Computed values

Task: estimate the RPBE result for diffusion of the interstitial C along the Σ5 (310)[001] symmetric tilt grain boundary in CsCl-type RhAl (remark: not checked against measurements).
Answer: segregation energy relative to the same defect in bulk RhAl (negative = favourable) -2.52 eV

Task: estimate the RPBE result for diffusion of the Rh vacancy along the coincidence interface of RhAl(110) with O-terminated α-quartz SiO2(0001) (10:6 coincidence cell, rotation angle 0°, SiO2 strained by 0.9% and -1.1%) (remark: the same calculation in r2SCAN missed its lab check; an idealized interface; metastable, as the host can rebuild around the defect).
Answer: segregation energy relative to the same defect in bulk RhAl (negative = favourable) -1.65 eV